| Compound | Space group | Method | Formation energy per atom [eV/atom] |
|---|---|---|---|
| Rb2Ba22Si8O39 | P4/m, #83 | r2SCAN meta-GGA | -3.08 |
| yttrium germanide YGe3 | R-3m, #166 | r2SCAN meta-GGA | -0.34 |
| potassium hafnium titanium nitride KHf3TiN5 | R3m, #160 | r2SCAN meta-GGA | -1.70 |
| LuGeSe3 | P21/c | HSE06+D3 | -1.13 |
| lutetium bismuth hafnium oxide Lu2Bi2Hf3O12 | P-1, #2 | r2SCAN meta-GGA | -3.12 |
| cesium zinc telluride Cs2ZnTe2 | C2/m, #12 | r2SCAN+rVV10 | -1.01 |
| LuSiBO5 | P2_1/c, #14 | r2SCAN meta-GGA | -3.14 |
| intermetallic Sc4Co3Cd3 | P4/mmm, #123 | r2SCAN meta-GGA | -0.28 |
| Hg2TeS | R3m, #160 | r2SCAN+rVV10 | -0.14 |
| intermetallic Pr3Nd2Pt2Bi | I-42m, #121 | r2SCAN meta-GGA | -0.95 |
| In4SnSe2S6 | Cm, #8 | r2SCAN+rVV10 | -0.68 |
| intermetallic ThNi | Cmcm, #63 | r2SCAN meta-GGA | -0.39 |
| thorium germanide ThGe | P6_3/mmc, #194 | r2SCAN meta-GGA | -0.74 |
| gallium aluminum nitride Ga3AlN4 | Cm, #8 | r2SCAN meta-GGA | -0.88 |
| Sc3GeS2 | P6_322, #182 | GGA-PBEsol | -1.61 |
| intermetallic LiPdCuSn | F-43m, #216 | r2SCAN+rVV10 | -0.39 |
| Ga2Se5 | C2/m | r2SCAN+rVV10 | -0.46 |
| RbNa2LiSc4O8 | R-3m, #166 | HSE06 hybrid DFT | -2.94 |
| Al3GeTe2 | P3m1 | r2SCAN meta-GGA | -0.22 |
| LiZnSnSbO6 | R3, #146 | r2SCAN+rVV10 | -1.83 |
| Dy3Co11B4 | P6/mmm | r2SCAN meta-GGA | -0.31 |
| actinium rhodium silicide AcRh2Si2 | I4/mmm, #139 | r2SCAN meta-GGA | -1.04 |
| thorium iron phosphide ThFeP | P6_3/mmc, #194 | r2SCAN meta-GGA | -0.89 |
| bismuth indium selenide BiInSe3 | R3m, #160 | HSE06 hybrid DFT | -0.49 |